r²SCAN gives tetragonal Ni₃CoHf₄Ge₄ (I4̄2m, No. 121) ((001) in-plane biaxial strain of +1%) a strain perpendicular to the (001) plane of -0.757 %.
r²SCAN predicts that tetragonal VTa₂O₆ (P4₂/mnm, No. 136) ((001) in-plane biaxial strain of +1%) (remark: not the ground state) has a strain perpendicular to the (001) plane of -0.704 %.